Simulation summary

tetragonal PdFeMn (No. 107) | DFT-r2SCAN (remark: not the ground state) | electronic density of states near the Fermi level (within about 0.2 eV): 0.293 states/eV per atom | mean Fermi speed: 6.586 10⁵ m/s | spin polarisation in the vicinity of the Fermi level: -15.67 % | largest on-site spin moment: 3.801 μB
BaHfAs2O8 (C2/m) | DFT-PBEsol (remark: doubtful) | harmonic mean of the directional hole effective masses: 3.587 m_0
rhombohedral ZrSe2 (No. 166), at 4 GPa | r2SCAN+rVV10 | atomic volume: 24.0 Å³/atom
zinc-blende SiGe, +0.75% uniaxial strain along [110] | DFT-r2SCAN | theoretical smallest direct gap: 2.056 eV
monoclinic Zn5S2SeTe2 (No. 8) | DFT-HSE06 | theoretical Eg: 2.06 eV
orthorhombic InGa4N5 (No. 71) | DFT-r2SCAN | atomic volume: 10.1 Å³/atom
vacancy-ordered double perovskite TiRb2Cl6 | DFT-r2SCAN | static dielectric constant κ: 6.9
rhombohedral HfBaS3 (No. 167) | vdW-DF-C09 | atomic volume: 24.1 Å³/atom